decomposition of surface-bound CHCHCHCHCH to surface-bound CHCHCH and C2H2 on aluminum-terminated NiAl(100) by harmonic transition-state theory on RPBE//rev-vdW-DF2 => log10 of the forward rate constant in s⁻¹ at 200 °C 6.4, log10 of the forward rate constant in s⁻¹ at 300 °C 7.6, log10 of the forward rate constant in s⁻¹ at 400 °C 8.5, log10 of the backward rate constant in site⁻¹ s⁻¹ at 300 °C and unit coverages -0.6